{"compound": "wurtzite AlN", "space_group": "P63mc", "system": "Ga on Al's site next to a vacancy of N, charge +2, spin 1/2, about Cs symmetry, nucleus: Al with 4 N at 1.87 to 1.91 Å, 3.02 Å from the atom with the most spin, mean of 2 alike", "method": "PBEsol on HSE06 geometries", "remark": "rough, as it's sensitive to the k-mesh; the isotropic part lacks core polarization", "²⁷Al Fermi contact coupling A_iso [MHz]": 10.8, "axial part b of the aluminum-27 hyperfine interaction (A∥ = A_iso + 2b) [MHz]": 0.75}
{"compound": "an intermediate of the gas-phase ligand exchange Ir(acac)3 + BH3 → IrH(acac)2 + BH2OC(CH3)(CHC(CH3)(O))", "system": "singlet, with both the old and the new bonds; acac: acetylacetonate", "method": "r2SCAN-D4//ωB97X-D3(BJ)", "remark": "not checked against measurements", "H − H(separated reactants) at 298 K [kJ/mol]": -93.6}
{"compound": "ZrO2(-111) (monoclinic, clean surface)", "system": "ordered monolayer of the carboxylic acid C7H5F9O2 (R-COOH → RCOO* + H*, R = 1H,1H,2H,2H-perfluorohexyl, H* on a surface anion), 3.38 molecules per nm², 3 per cell", "method": "r2SCAN+rVV10 on rev-vdW-DF2 geometries", "remark": "not checked against measurements", "per-molecule reaction energy ΔEr (from the uncoated surface and gaseous reactant, ΔEr < 0 favorable) [eV]": -2.85}
{"compound": "alpha-Al2O3", "space_group": "R-3c", "system": "Mg on Al's site next to Zr on Al's site, charge -1, spin 1/2, about C1 symmetry, nucleus: Al with 6 O at 1.80 to 2.00 Å, 3.27 Å from the atom with the most spin", "method": "r2SCAN on HSE06 geometries", "²⁷Al nuclear quadrupole coupling constant (NQCC) [MHz]": -4.26, "integrated spin magnetization in the atom's Voronoi volume [electrons]": 0.006}
{"compound": "missing oxygen atom with 2 added hydrogen atoms near the Si(001)/HfO2 interface", "system": "6.5 Å into the amorphous HfO2 from interface 1, the upper (001) face of Si against HfO2", "method": "HISS", "remark": "one site in one model; a lower structure may be missing; not checked against measurements", "binding energy of 2 H relative to free atoms (positive = bound), in charge state +2 before and after [eV]": 5.57, "Eb relative to 2 isolated H atoms (Eb > 0 if bound), EF at the valence band maximum of Si [eV]": 5.57, "energy to remove 2 H atoms to the free-atom limit, Fermi level at the Si midgap [eV]": 5.57}
{"compound": "amorphous In-Zn oxide (In:Zn = 1:2)", "system": "O atom (bonded to 2 In and 2 Zn; 2.97 Å from the defect) at interstitial H (charge +1; as a hydroxyl; nearest metals Zn at 2.4 Å, Zn at 2.5 Å, Zn at 2.5 Å, In at 2.6 Å and Zn at 2.6 Å)", "method": "r²SCAN", "remark": "not checked against measurements; a learned potential made the glass; without the cell's charged background, about 0.2 eV higher per unit of positive charge; with the core hole its sign may differ", "O 1s binding energy shift without final-state effects, relative to the O average in the defect-free film [eV]": 0.08, "change in the atom's initial-state O 1s binding energy on introducing the defect [eV]": 0.09}
{"compound": "self-supporting (101)-cut sheet of tetragonal anatase (I41/amd) TiO2 made up of 6 layers of cations", "system": "2×1 cell, bare, doped with 1 Si for Ti per 39 Å² cell, dopants in the second cation layer", "method": "one-shot HSE06 on r2SCAN+rVV10 orbitals and geometries", "remark": "the same calculation in r2SCAN+rVV10 missed its lab check", "Si segregation energy relative to the slab centre (negative if favourable) [eV per Si]": -0.081}
{"compound": "Mn diffusing along the (10-11)[1-210] STGB of hcp Ru", "method": "GGA-PBEsol", "remark": "the same calculation in r2SCAN missed its lab check", "energy of substitutional Mn above the most favourable Mn configuration there [eV]": 0.00, "relative energy of the substitutional Mn–vacancy pair on Ru sites, referenced to the most stable Mn state there [eV]": 2.11, "ΔE_int for Mn (interstitial or interstitialcy, relative to the most stable Mn state there) [eV]": 3.97}
{"compound": "orthorhombic Nb3B4", "space_group": "Immm", "method": "r²SCAN", "remark": "not checked against measurements", "SF,open/SF,total [%]": 81, "Se,closed/SFS (area ratio, closed electron pockets to total Fermi surface) [%]": 20}
{"compound": "wurtzite GaN", "space_group": "P63mc", "system": "Al on Ga's site next to Zn on Ga's site, charge 0, spin 1/2, about C1 symmetry, nucleus: N with 3 Ga at 1.91 to 1.95 Å and 1 Zn at 1.98 Å, 3.34 Å from the atom with the most spin", "method": "HSE", "isotropic hyperfine parameter A_iso of ¹⁴N [MHz]": 1.86, "¹⁴N dipolar HFCC A_dip (A∥ = A_iso + 2A_dip) [MHz]": 2.82, "integrated spin magnetization in the atom's Voronoi volume [electrons]": 0.051, "site-projected net spin of s character (PAW sphere) [electrons]": 0.001, "p contribution to the site's PAW-sphere spin magnetisation [electrons]": 0.038}
{"compound": "4H-SiC", "space_group": "P63mc", "system": "vanadium (V, which isn't a vacancy) on Si's site next to a vacancy of C, 4H polytype, charge +2, spin 1/2, on the hexagonal site of C and the quasi-cubic site of Si, about Cs symmetry", "method": "r2SCAN on HSE06 geometries", "combined contribution of all carbon atoms to the net spin magnetisation [electrons]": -0.04, "combined contribution of all silicon atoms to the net spin magnetisation [electrons]": 0.07, "combined contribution of all vanadium atoms to the net spin magnetisation [electrons]": 0.97}
{"compound": "single H substituting for one O in amorphous In–W oxide of composition In:W = 5:1", "system": "Fermi level at the conduction band minimum, against ½O2 and ½H2", "method": "HSE", "remark": "a learned potential made the glass; not checked against measurements; single trapped electrons weren't searched, and may be lower in hybrids", "σ of the defect formation energy E^f over all sampled sites for q = +1 [eV]": 0.40}